Calculated properties

tetragonal CoFe$_{5}$MnNi$_{5}$ [P4mm]
functional: r²SCAN
remark: doubtful: it relaxed to a cell whose proportions differ from the given one's by over 8%
electronic DOS in a window of about ±0.4 eV centered on the Fermi energy: 0.677 states/eV per atom
electron spin polarization in an energy window around E$_{F}$: -55.79 %
maximum local spin moment: 3.524 μB

monoclinic AsC$_{3}$Ti$_{4}$ [C2/m]
functional: SCAN+rVV10
electronic DOS in a window of about ±0.4 eV centered on the Fermi energy: 0.339 states/eV per atom

V [Im-3m], Ti substituting for V, 12.5% Ti
functional: r2SCAN+D3(BJ)
electronic DOS in a window of about ±0.4 eV centered on the Fermi energy: 1.635 states/eV per atom

Ti5NbCN5 [P3m1], neutral C interstitial, 48-atom cell
functional: optB88-vdW
electronic DOS in a window of about ±0.4 eV centered on the Fermi energy: 0.388 states/eV per atom

tetragonal Ge$_{2}$La$_{2}$NSc$_{2}$ [I4/mmm]
functional: r²SCAN
remark: doubtful: the average over energy may be far from the value at the Fermi level itself, and can even change the other way
electronic DOS in a window of about ±0.4 eV centered on the Fermi energy: 0.629 states/eV per atom

Ti5Sn3 [P63/mcm]
functional: optB86b-vdW
electronic DOS in a window of about ±0.4 eV centered on the Fermi energy: 0.965 states/eV per atom

tetragonal In$_{2}$NiTe$_{4}$ [I-4]
functional: r2SCAN+rVV10
electronic DOS in a window of about ±0.4 eV centered on the Fermi energy: 0.738 states/eV per atom

cubic RuTaV$_{2}$ [F-43m], neutral vanadium-site vacancy (v$_{V}$) (next to 4 Ta and 4 V), 32-site supercell
functional: r2SCAN+SOC
electronic DOS in a window of about ±0.4 eV centered on the Fermi energy: 0.768 states/eV per atom

trigonal Ag$_{2}$Pt$_{7}$ [P-31m]
functional: AM05
electronic DOS in a window of about ±0.4 eV centered on the Fermi energy: 1.121 states/eV per atom

Ta5Pd [P-1]
functional: HSE12s
electronic DOS in a window of about ±0.4 eV centered on the Fermi energy: 0.597 states/eV per atom

orthorhombic Al$_{6}$Ru [Cmcm], cobalt substituting for ruthenium (Co$_{Ru}$), 1 of 4 replaced
functional: GGA-PBEsol
electronic DOS in a window of about ±0.4 eV centered on the Fermi energy: 0.313 states/eV per atom

rhombohedral PdRh$_{2}$Sc$_{4}$Zn [R-3m], neutral palladium on the rhodium site (Pd$_{Rh}$), 32-site supercell
functional: GGA-PBEsol
electronic DOS in a window of about ±0.4 eV centered on the Fermi energy: 0.613 states/eV per atom

monoclinic Ba$_{2}$GeTe$_{5}$ [Cm], neutral barium-site vacancy (V$_{Ba}$), 32-site supercell
functional: r²SCAN
electronic DOS in a window of about ±0.4 eV centered on the Fermi energy: 0.342 states/eV per atom

hexagonal C$_{3}$Mo$_{2}$W [P-62m], neutral boron interstitial defect (B$_{i}$), 36-site supercell
functional: SCAN+rVV10
electronic DOS in a window of about ±0.4 eV centered on the Fermi energy: 0.147 states/eV per atom

orthorhombic PdPt$_{3}$W$_{2}$ [Pmm2]
functional: HSE
electronic DOS in a window of about ±0.4 eV centered on the Fermi energy: 0.418 states/eV per atom

orthorhombic Ir$_{4}$MgSb$_{3}$Sr$_{2}$ [C222]
functional: optB88-vdW
electronic DOS in a window of about ±0.4 eV centered on the Fermi energy: 0.526 states/eV per atom

tetragonal AlGaMn$_{6}$ [P4/mmm]
functional: LDA
electronic DOS in a window of about ±0.4 eV centered on the Fermi energy: 1.462 states/eV per atom
electron spin polarization in an energy window around E$_{F}$: 13.25 %
maximum local spin moment: 0.769 μB
MAE (positive for easy axis): -0.091 meV atom⁻¹
E$_{MCA}$/V (easy axis positive): -1.296 MJ/m³
local orbital moment on the most magnetic species: 0.008 μB

cubic InPd$_{3}$ [Pm-3m], lutetium substituting for indium (Lu$_{In}$), 1 of 8 replaced
functional: r2SCAN+SOC
electronic DOS in a window of about ±0.4 eV centered on the Fermi energy: 0.678 states/eV per atom

tetragonal NiPd$_{2}$Sc$_{3}$ [P4/mmm]
functional: r²SCAN
electronic DOS in a window of about ±0.4 eV centered on the Fermi energy: 0.641 states/eV per atom

monoclinic HfSi [C2/c]
functional: LAK
electronic DOS in a window of about ±0.4 eV centered on the Fermi energy: 0.285 states/eV per atom

Sr2ScIr4Ge3 [P-4m2], neutral Sc-on-Ir antisite (site 1 of 3), 30-atom cell
functional: r2SCAN+SOC
electronic DOS in a window of about ±0.4 eV centered on the Fermi energy: 0.475 states/eV per atom

Y2ScNiZn2 [P2/m]
functional: HSE
electronic DOS in a window of about ±0.4 eV centered on the Fermi energy: 0.544 states/eV per atom
E$_{mix}$ (ref. Sc$_{3}$NiZn$_{2}$ and Y$_{3}$NiZn$_{2}$, both Cmmm): 26.70 meV atom⁻¹

rhombohedral GaRh$_{4}$Sc$_{3}$ [R-3m], copper substituting for rhodium (Cu$_{Rh}$) (8-fold site), 1 of 16 replaced
functional: HSE
electronic DOS in a window of about ±0.4 eV centered on the Fermi energy: 0.283 states/eV per atom

tetragonal BiPu$_{2}$Sb [P4/mmm]
functional: r²SCAN
electronic DOS in a window of about ±0.4 eV centered on the Fermi energy: 1.433 states/eV per atom
electron spin polarization in an energy window around E$_{F}$: 91.25 %
maximum local spin moment: 5.005 μB
E$_{mix}$ (ref. PuBi and PuSb, both Fm-3m): -16.32 meV atom⁻¹

tetragonal AgTi$_{2}$ [I4/mmm], hafnium substituting for silver (Hf$_{Ag}$), 1 of 9 replaced
functional: r2SCAN+SOC
electronic DOS in a window of about ±0.4 eV centered on the Fermi energy: 0.821 states/eV per atom

Ni2AuAl5 [P2]
functional: OFR2
electronic DOS in a window of about ±0.4 eV centered on the Fermi energy: 0.310 states/eV per atom

Ag7Cu2 [R-3], neutral Ag vacancy (next to 6 Ag and 6 Cu), 36-atom cell
functional: r2SCAN+D3(BJ)-ATM
remark: doubtful
electronic DOS in a window of about ±0.4 eV centered on the Fermi energy: 0.245 states/eV per atom

Hf3MoFe8 [Cm], neutral Fe vacancy (site 2 of 4), 36-atom cell
functional: BEEF-vdW
electronic DOS in a window of about ±0.4 eV centered on the Fermi energy: 1.173 states/eV per atom
electron spin polarization in an energy window around E$_{F}$: -3.48 %
net spin magnetization integrated over the cell: 32.98 μB
maximum local spin moment: 1.739 μB

rhombohedral AuCuSn$_{2}$ [R-3], cobalt substituting for copper (Co$_{Cu}$) (next to 1 Au, 1 Cu and 6 Sn), 1 of 6 replaced
functional: r²SCAN
electronic DOS in a window of about ±0.4 eV centered on the Fermi energy: 0.362 states/eV per atom

Ca3Cu7Ga2 [C2/m], Ge substituting for Ga, 1 in 6
functional: r2SCAN+SOC
electronic DOS in a window of about ±0.4 eV centered on the Fermi energy: 0.444 states/eV per atom

PdNiSb [F-43m]
functional: HISS
electronic DOS in a window of about ±0.4 eV centered on the Fermi energy: 0.418 states/eV per atom

tetragonal Cu$_{2}$O$_{4}$Sc [I4$_{1}$/a], neutral helium interstitial defect (He$_{i}$), 28-site supercell
functional: r2SCAN+D3(BJ)
electronic DOS in a window of about ±0.4 eV centered on the Fermi energy: 0.216 states/eV per atom
electron spin polarization in an energy window around E$_{F}$: 78.04 %
net spin magnetization integrated over the cell: 3.998 μB
maximum local spin moment: 0.528 μB